Calculated properties

[r²SCAN+D3(BJ)] rock-salt MgO: calculated band gap = 5.73 eV [experiment: band gap 7.8 eV (rock-salt, approximate)]
[vdW-DF3-opt1] BiSb2Te3 (P-3m1), point defect I(Te) (next to 3 Sb), 1 out of 18 (remark: doubtful): substitution energy = 0.05 eV